{"formula": "tetragonal Sr2ScO3F", "sg": "P4/nmm", "case": "(100) surface, 8.0 Å film", "xc": "DFT-PBEsol", "surface energy [J/m²]": 0.8}
{"formula": "Al5PAsSb3", "sg": "R3m", "case": "(11-20) surface, 8.4 Å film", "xc": "hybrid DFT (HSE06)", "surface energy [J/m²]": 0.6}
{"formula": "alpha-quartz GeO2", "case": "(10-11) surface, 13.8 Å film", "xc": "r2SCAN+D3(BJ)", "surface energy [J/m²]": 1.6}
{"formula": "tetragonal ScZrBi", "sg": "P4/nmm", "case": "(100) surface, 10.6 Å film", "xc": "DFT (LDA)", "remark": "doubtful: it includes the strain energy of another functional's geometry", "surface energy [J/m²]": 1.5}